{"compound": "clean W(110)", "system": "reaction Hf(MeCp)2Me(OMe) → Hf(MeCp)2(OMe)* + Me* (Hf(MeCp)2Me(OMe) = methoxo(methyl)bis(methylcyclopentadienyl)hafnium) at a full inhibitor layer of butanal (bound by butanal → C4H7O* + ½ H2; 4.0 per nm²), supercell area of 1.48 nm²", "method": "r2SCAN+rVV10", "remark": "an unconfirmed saddle", "Bader atomic charge of the W atom taking part in the reaction, at the transition state [e]": 0.41, "Bader atomic charge of the Hf atom taking part in the reaction, at the transition state [e]": 2.25, "Bader atomic charge of the C atom taking part in the reaction, at the transition state [e]": -0.46}